crystal	case	theory	remark	result
CH₃C(O)NCH + O → CH₃C(O)NC + OH reaction with all species adsorbed on Ru(101̄5)	-	rev-vdW-DF2	not checked against measurements	reaction energy (each species adsorbed separately) -0.07 eV
the reaction Al(CH3CH(CH3)O)(CH3)* → Al(CH3)* + CH3CH(CH3)O* on Al-terminated γ-TiAl(110)	-	r²SCAN+rVV10//rev-vdW-DF2	this method puts whole depositions too far uphill; the slab's lower magnetic state isn't used	reaction energy (each species adsorbed separately) 0.21 eV
amorphous Al2O3 with 7.2 OH per nm²	reaction O-H* + MoO2Cl2 → O-MoO2Cl* + HCl at a full inhibitor layer of iodoethane (bound by EtI + H* → C2H5* + HI; 4.5 per nm²), 1.11 nm² cell	optB88-vdW//r²SCAN+rVV10	not checked against measurements; one patch of a glass that a learned potential made; the slab has a lower form	reaction energy (from the separated reactants to the adsorbed products) -0.58 eV
pristine Mo(110)	reaction Mo(C6H6)2 → C12H11Mo* + H* (by C-H scission) at a full inhibitor layer of acetylacetone (enol) (bound by Hacac → C5H7O2* + ½ H2; 3.3 per nm²), less one molecule per cell,, 1.54 nm² periodic slab model	rev-vdW-DF2//r²SCAN+rVV10	not checked against measurements; a spectator ligand has slipped on or left its metal; a structure isn't fully relaxed	reaction energy (from the separated reactants to the adsorbed products) 0.32 eV